Computed values

[r²SCAN] amorphous Ga-Zn oxide (Ga:Zn = 2:1), Ga atom (bonded to 4 O; 3.34 Å from the defect) at an O vacancy with two H 3.4 and 5.8 Å away (charge +2; as one H on metal and a hydroxyl; the missing O was bonded to 2 Ga and 1 Zn; the metals nearest to the vacant site are Ga at 1.7 Å, Ga at 2.0 Å, Zn at 2.2 Å, Ga at 3.3 Å and Zn at 3.4 Å) (remark: not checked against measurements; a learned potential made the glass; includes a lasting rearrangement of the glass; without the cell's charged background, about 0.2 eV higher per unit of positive charge; with the core hole its sign may differ): Ga 1s binding energy shift in the initial-state approximation, relative to the Ga mean in the pristine film = 0.45 eV, initial-state Ga 1s core-level binding energy shift relative to the same atom in the defect-free structure = 0.68 eV